We ran DFT-r2SCAN on V2Cr6Mn [C2/m] and found that its C44 is 85.9 GPa, its C55 is 95.2 GPa, its C66 is 83.9 GPa, its C15 is 29.4 GPa, its C25 is -9.0 GPa and its C35 is -20.5 GPa.
We ran DFT-r2SCAN on Sr2TaN3 [C2/c] and found that its C11 is 131 GPa, its C12 is 41.8 GPa, its C13 is 39.8 GPa, its C22 is 157 GPa, its C23 is 50.6 GPa and its C33 is 144 GPa.
We ran r2SCAN+rVV10 on SiH3I [P2_1/c] and found that its C44 is 4.1 GPa, its C55 is 4.1 GPa, its C66 is 4.7 GPa, its C15 is 0.6 GPa, its C25 is -1.0 GPa and its C35 is 2.1 GPa.
When C15H16AgN3O3S [P-1] is calculated with r2SCAN+rVV10, the C44 is 4.1 GPa, the C55 is 10.4 GPa, the C66 is 1.8 GPa, the C14 is 0.7 GPa, the C15 is 2.9 GPa and the C16 is 0.4 GPa.
When Zr3PtAu2Al3 [P-62m] is calculated with DFT-r2SCAN, the C11 is 233 GPa, the C12 is 99.7 GPa, the C13 is 118 GPa, the C33 is 233 GPa and the C44 is 102 GPa.
When YZr2Cu4Si4 [Immm] is calculated with DFT-r2SCAN, the C44 is 52.6 GPa, the C55 is 86.8 GPa and the C66 is 118 GPa.
We ran DFT-r2SCAN on Tm8CoIn3 [P63mc] and found that its C11 is 113 GPa, its C12 is 40.5 GPa, its C13 is 39.4 GPa, its C33 is 81.5 GPa and its C44 is 44.4 GPa.
We ran DFT-r2SCAN on SrCaPt10 [Pmmm] and found that its C11 is 378 GPa, its C12 is 131 GPa, its C13 is 128 GPa, its C22 is 257 GPa, its C23 is 120 GPa and its C33 is 258 GPa.
We ran DFT-r2SCAN on Zr2CoP [P21/m] and found that its C46 is 4.3 GPa.
When BaFeGaAl2 [P4/mmm] is calculated with DFT-r2SCAN, the C11 is 169 GPa, the C12 is 0.7 GPa, the C13 is 4.3 GPa, the C33 is 175 GPa, the C44 is 36.2 GPa and the C66 is 35.6 GPa.
When C6H4LiNO3 [C2/c] is calculated with r2SCAN+rVV10, the C11 is 81.1 GPa, the C12 is 18.7 GPa, the C13 is 6.4 GPa, the C22 is 18.3 GPa, the C23 is 11.3 GPa and the C33 is 34.6 GPa.
When quaternary Heusler MnFeNiGa [F-43m] is calculated with DFT-r2SCAN, the C11 is 165 GPa, the C12 is 123 GPa and the C44 is 127 GPa.
When LiNdP4N8 [Pnma] is calculated with DFT-r2SCAN, the C11 is 268 GPa, the C12 is 87.2 GPa, the C13 is 107 GPa, the C22 is 344 GPa, the C23 is 73.0 GPa and the C33 is 328 GPa.
We ran DFT-r2SCAN on SrHfF6 [P2_1/c] and found that its C44 is 16.3 GPa, its C55 is 17.4 GPa, its C66 is 33.9 GPa, its C15 is 3.2 GPa, its C25 is 1.7 GPa and its C35 is 13.3 GPa.
When BaAlSbS4 [P2_1/m] is calculated with r2SCAN+rVV10, the C44 is 11.4 GPa, the C55 is 19.7 GPa, the C66 is 9.2 GPa, the C15 is -4.9 GPa, the C25 is 3.4 GPa and the C35 is 13.1 GPa.
We ran r2SCAN+U on NiIrF6 [R-3] and found that its C15 is 1.4 GPa.
We ran DFT-r2SCAN on Sc2Ni2Al [Immm] and found that its C44 is 17.7 GPa, its C55 is 46.1 GPa and its C66 is 73.4 GPa.
We ran DFT-r2SCAN on Ag6SnF12 [R-3] and found that its C15 is -1.2 GPa.
We ran DFT-r2SCAN on Y2Ru2Ge [C2/c] and found that its C11 is 180 GPa, its C12 is 87.5 GPa, its C13 is 106 GPa, its C22 is 150 GPa, its C23 is 84.4 GPa and its C33 is 168 GPa.
We ran DFT-r2SCAN on Ag5Hg4P8Cl5 [C2/m] and found that its C44 is 11.6 GPa, its C55 is 14.1 GPa, its C66 is 34.9 GPa, its C15 is -3.2 GPa, its C25 is 2.4 GPa and its C35 is 2.2 GPa.
When Mn5Ir [C2/m] is calculated with DFT-r2SCAN, the C11 is 183 GPa, the C12 is 92.0 GPa, the C13 is 24.1 GPa, the C22 is 152 GPa, the C23 is 89.8 GPa and the C33 is 203 GPa.
We ran DFT-r2SCAN on SmMgTl [P-62m] and found that its C11 is 103 GPa, its C12 is 27.9 GPa, its C13 is 38.8 GPa, its C33 is 103 GPa and its C44 is 54.9 GPa.
When Y2C2S [C2/c] is calculated with DFT-r2SCAN, the C11 is 160 GPa, the C12 is 72.9 GPa, the C13 is 55.7 GPa, the C22 is 163 GPa, the C23 is 43.4 GPa and the C33 is 201 GPa.
When RbFe2S3 [Cmcm] is calculated with DFT-r2SCAN, the C11 is 32.6 GPa, the C12 is 11.1 GPa, the C13 is 12.0 GPa, the C22 is 20.9 GPa, the C23 is 7.2 GPa and the C33 is 77.5 GPa.
When CaMgRhGe2 [I-4m2] is calculated with DFT-r2SCAN, the C11 is 116 GPa, the C12 is 58.5 GPa, the C13 is 65.9 GPa, the C33 is 158 GPa, the C44 is 48.9 GPa and the C66 is 39.3 GPa.
We ran DFT-r2SCAN on Li7Nb8O24 [P1] and found that its C24 is -2.0 GPa, its C25 is -2.5 GPa, its C26 is -4.8 GPa, its C34 is -3.9 GPa, its C35 is 1.7 GPa and its C36 is 5.7 GPa.
When Li2AgIn [F-43m] is calculated with DFT-r2SCAN, the C11 is 59.1 GPa, the C12 is 43.4 GPa and the C44 is 39.3 GPa.
We ran DFT-r2SCAN on Sr2Rh2Al [Immm] and found that its C11 is 117 GPa, its C12 is 46.4 GPa, its C13 is 42.5 GPa, its C22 is 78.8 GPa, its C23 is 34.7 GPa and its C33 is 101 GPa.
We ran r2SCAN+U on Ca2BiNiO6 [P2_1/m] and found that its C46 is 0.0 GPa.
When Pd5AgZn4 [P4/mmm] is calculated with DFT-r2SCAN, the C11 is 223 GPa, the C12 is 103 GPa, the C13 is 141 GPa, the C33 is 177 GPa, the C44 is 82.3 GPa and the C66 is 58.3 GPa.
When Pt4Cu3Ga [I4/mmm] is calculated with DFT-r2SCAN, the C11 is 294 GPa, the C12 is 169 GPa, the C13 is 194 GPa, the C33 is 229 GPa, the C44 is 93.8 GPa and the C66 is 95.0 GPa.
We ran DFT-r2SCAN on V3SiC [Pnma] and found that its C44 is 164 GPa, its C55 is 124 GPa and its C66 is 186 GPa.